compound	space group	theory	modulus of elasticity in shear [GPa]	Young's modulus (Y) [GPa]	observed
TaBe3	R-3m	GGA-PBE	140.6	328	-
WZ indium phosphide	-	r²SCAN+rVV10	33	86	InP (F-43m): shear modulus 33 GPa; InP (zincblende, F-43m): Young's modulus 93.8 GPa (isotropic polycrystal average)
Pr3Au5In	P63/mcm	r²SCAN	13.5	38.3	-
NaLi(N3)2	C2/m	r²SCAN	10	27	-
CsTc3Sb5	P6/mmm	r²SCAN	13	34	-
Mn3Ni5As4	Pm	r²SCAN	38	103	-
BaTaO2F3	P4/nmm	r²SCAN+rVV10	61	146	-
ScPd2Au7	Cmmm	r²SCAN	34	95	-